Cu2PdPt [P4/mmm] by RPA@r2SCAN (remark: doubtful: the cell and its end members may not have kept one structure) => ΔH_mix relative to PdCu (Pm-3m) and PtCu (Pm-3m) -29.93 meV atom⁻¹